Computed values

| formula | space group | functional | remark | ratio of bulk to shear moduli (K/G) | compressional wave velocity [km s⁻¹] | shear-wave speed c_s [km s⁻¹] | mean sound speed [km s⁻¹] | characteristic Debye temperature Θ [K] | κ_ph,min [W/(m·K)] |
|---|---|---|---|---|---|---|---|---|---|
| YMg5Rh | Cmcm | DFT (r2SCAN) | metallic, and in good metals electrons carry most of the heat | 1.96 | 5.15 | 2.84 | 3.16 | 338 | 0.77 |